Simulation summary

[LAK + Landauer transport] Mg at the Σ3 (112)[1-10] symmetric tilt grain boundary in fcc Al, substituting for Al, 5.12 solute atoms per nm² (remark: the same calculation in r2SCAN missed its lab check on pure metals' clean boundaries; the solute changed the boundary's structure; may not be converged): specific resistance added to the clean boundary's = 0.010 fΩ m², specific resistance = 0.361 fΩ m², mean electron reflection probability = 33.4 %, Landauer conductance per area = 0.9243 ×10¹⁵ S/m²
[r²SCAN-D4//ωB97X-D3(BJ)] the gas-phase dissociative ionization e⁻ + Ir(SiH3)(CO)2 → Ir(SiH3)(CO) + CO⁺ + 2 e⁻ (remark: not checked against measurements): thermochemical threshold energy at 0 K = 16.11 eV
[PBEsol on r²SCAN+rVV10 geometries] a shorted capacitor of tetragonal (P4mm) PbTiO3 (001) between Pt(001) electrodes, 17 cation planes thick, ending in TiO2, at -3% biaxial strain, fcc Pt strained to fit the film, abrupt single-domain model (remark: not checked against measurements): out-of-plane electric field in the film (negative if it opposes the polarization) = 0.6 MV/cm
[r²SCAN] amorphous InGaZnO4 of low density (5.24 g/cm³), O atom (bonded to 2 In and 2 Zn at 2.09 to 2.28 Å), defect-free, quenched sample 7 (remark: such values missed their lab check; a learned potential made the glass): quadrupole coupling C_Q of ¹⁷O = -2.28 MHz, field-gradient asymmetry η = 0.51
[optB88-vdW//rev-vdW-DF2] splitting of chemisorbed WO2I2 into adsorbed WOI2 and an oxygen adatom on Si-terminated WSi2(112) with the tetragonal structure (remark: this method puts whole depositions too far uphill; the surface itself rearranges): reaction energy (each species adsorbed separately) = -0.19 eV
[optB88-vdW//rev-vdW-DF2] NH3 on Ru(0001) with 5.9 preadsorbed O atoms per nm², 1.02 nm² cell (remark: the same calculation in rev-vdW-DF2 missed its lab check on clean surfaces): adsorption energy (negative if bound) = -1.56 eV, change in adsorption energy from the clean surface (positive if weaker) = -0.39 eV
[r²SCAN-D4//ωB97X-D3(BJ)] the gas-phase ion-pair formation e⁻ + BMe(OH) → B(OH)⁺ + CH3⁻ + e⁻ (remark: not checked against measurements): thermochemical threshold energy at 0 K = 12.04 eV
[HSE06 ΔSCF on r²SCAN+rVV10 geometries] amorphous Al2O3 bearing 7.2 OH groups per square nanometer, N atom (bonded to 2 C and Si; one of 2 alike) of intact adsorbed SiH(NMe2)3, coverage 0.90 per nm² (remark: not checked against measurements; one small patch, and a learned potential made the glass; the surface is metastable, as it has a lower form): core-level N 1s binding-energy shift (relative to N bonded to 2 C and Si in gaseous SiH(NMe2)3) = 0.67 eV
[RPBE-D3//r²SCAN+rVV10] SiPh(OMe)3 adsorbed on dried amorphous SiO2, with strained, exposed Si and 1.4 free OH per nm², coverage 0.69 per nm², reacted: split into SiC8H11O2 (on O) and CH3O (on Si), 1 Si-O bond opened (remark: the same calculation in r2SCAN+rVV10 missed its lab check; one small patch, and a learned potential made the glass; the surface is metastable, as it has a lower form; other products may be lower): reactive adsorption energy from the gas (negative if exothermic) = -1.83 eV
[PBE0-D3(BJ)] gas-phase reaction Nb(NMe2)5 + HF → NbF(NMe2)4 + HNMe2: magnitude of the transition state's imaginary frequency = 234 cm-1, F-H distance in the transition state (breaking bond) = 1.119 Å, Nb-N distance in the transition state (breaking bond) = 2.245 Å, N-H distance in the transition state (forming bond) = 1.301 Å, Nb-F distance in the transition state (forming bond) = 2.980 Å
[ωB97M-V/SMD//B3LYP-D4 with no outer waters] [Ni(C2H5O7P2)(H2O)4]⁻(aq), octahedral, triplet, ligand bound by 2 phosphoryl O, protonated at alcohol O and phosphoryl O; ligand, in any protonation state: 1-hydroxyethane-1,1-diphosphonate: intrinsic atomic orbital charge on Ni = 1.39 e, intrinsic atomic orbital charge on the 1-hydroxyethane-1,1-diphosphonate ligand = -2.54 e, mean intrinsic atomic orbital charge per water ligand = 0.04 e, intrinsic atomic orbital charge on the most positive H = 0.431 e, spin population on Ni = 1.77
[transition-state theory on optB88-vdW//r²SCAN+rVV10 (no better than guessing on published processes)] clean Ru(0001) compared with amorphous HfO2 with an OH density of 6.7 nm⁻², initial uptake of bis(ethylcyclopentadienyl)ruthenium after the inhibitor trimethoxy(propyl)silane (100 Pa; a layer with a one-molecule gap in each cell wherever it stays), precursor at 10 Pa (remark: r2SCAN+rVV10 missed its lab check on sticking probabilities; first steps on ideal surfaces, not a film's selectivity; one patch of a glass that a learned potential made; this approach missed its lab check on selectivity): log10 of the uptake rate on Ru(0001) over that on HfO2 (150 °C) = 30.9
[r²SCAN+rVV10] wurtzite AlN with substitutional Zn (8.33% of cations) and substitutional O (8.33% of anions), stress-free, one quasi-random Al44Zn4N44O4 cell, lowest unconstrained path found for polarization reversal in 48 formula units (remark: not checked against measurements): switching barrier = 89.5 meV per formula unit
[rev-vdW-DF2//r²SCAN+rVV10] a-WO3 with 4.1 OH/nm² (W native oxide model), inhibitor layer of (dimethylamino)trimethylsilane (bound by SiMe3(NMe2) + H* → SiC3H9* + C2H7N), 1.46 nm² cell (remark: r2SCAN+rVV10 missed its lab check on layers' densities and losses; one patch of a glass that a learned potential made; sensitive to the site): saturation coverage (until sites run out or further molecules gain over 1.0 eV less than the first) = 2.7 molecules per nm²
[PBEsol on rescaled r²SCAN geometries] TaAs (I41md, tetragonal), free-standing (100) slab, 0.52 nm thick,, 3 atomic layers, 300 K, current along [010] (remark: not checked against measurements): ballistic conductance per width = 3.21 G₀/nm, ballistic conductance per cross-sectional area = 0.485 ×10¹⁵ S/m², ratio to the bulk's ballistic conductance per area = 12.0, ratio to the bulk's conductivity (at the same constant relaxation time) = 5.77
[B2GP-PLYP-D3(BJ)//ωB97X-D3(BJ)] gaseous SiO, name: silicon monoxide (remark: not checked against measurements; more diffuse functions might bind the anion more): adiabatic electron affinity = 0.05 eV, anion vertical detachment energy = 0.07 eV